Calculated properties

Formula & System & Functional & Remark & ¹⁷O NMR quadrupolar coupling parameter C_Q [MHz] \\
\hline
a-InGaZnO$_4$ (cooling rate 270 K/ps) & O atom (bonded to 1 In, 1 Ga and 1 Zn; 3.70 Å from the defect) at interstitial H (charge -1; as a hydroxyl; nearest metals Zn at 2.4 Å, Zn at 2.5 Å, In at 2.7 Å, In at 2.8 Å and Ga at 3.2 Å) & LAK on r2SCAN geometries & such values missed their lab check; a learned potential made the glass; metals trap two of the electrons, and in HSE06 such forms are almost never as stable as charge +1 & 4.24 \\